DFT results

Sn4Ge4S3Se5 (Pm), Cl substituting for Se (site 4 of 5), 1 in 10; PET-OMat-S (machine-learned potential) (remark: doubtful: it includes the strain energy of another functional's geometry); energy of substitution -0.48 eV
Rh<sub>3</sub>Zn intermetallic (R-3m, rhombohedral), Zn-site In (site 2 of 2), 1 out of 9; HSE06 hybrid DFT (remark: doubtful: it includes the strain energy of another functional's geometry); energy of substitution -0.12 eV
alpha-V<sub>2</sub>O<sub>5</sub>, O-site As (2-fold site), 1 out of 20; DFT (PBEsol); energy of substitution 2.83 eV
rocksaline MgMoN<sub>2</sub>, Mo-site Zr, 1 out of 8; DFT (PBEsol); energy of substitution -0.08 eV
HfZr<sub>5</sub>N<sub>5</sub> (hafnium zirconium nitride) (P-1, triclinic), Zr-site Sn (site 3 of 3), 1 out of 15; DFT (PBEsol); energy of substitution 5.25 eV
HfTiN (hafnium titanium nitride) (P3m1, trigonal), N-site O, 1 out of 9; r²SCAN+D3(BJ)-ATM; energy of substitution -1.61 eV
L12 PdCu<sub>3</sub> (Pm-3m, cubic), Pd-site Hf, 1 out of 8; r²SCAN+D3(BJ)-ATM; energy of substitution 0.43 eV
GaAs (gallium arsenide), Ga-site Sb, 1 out of 16; SCAN+rVV10 (remark: doubtful: it includes the strain energy of another functional's geometry); energy of substitution 2.64 eV
Sc<sub>4</sub>Zn intermetallic (I4/mmm, tetragonal), Zn-site Ga, 1 out of 5; MACE-MPA-0 (machine-learned potential); energy of substitution -0.59 eV
Ca<sub>2</sub>HgSn intermetallic (Fm-3m, cubic), Hg-site Cd, 1 out of 8; PET-OMAD-S (machine-learned potential); energy of substitution 0.42 eV
Ca<sub>2</sub>PtNi<sub>3</sub> intermetallic (R-3m, rhombohedral), Ca-site Ba, 1 out of 8; MS-B86bl (remark: doubtful: it includes the strain energy of another functional's geometry); energy of substitution 1.05 eV
Ta<sub>3</sub>WO<sub>6</sub> (tantalum tungsten oxide) (R3, rhombohedral), Ta-site Zr (site 3 of 3), 1 out of 12; r2SCAN meta-GGA (remark: doubtful: the cells may differ in a second way, such as a distortion that only some of them made, so their differences needn't come from the stated change); energy of substitution -2.62 eV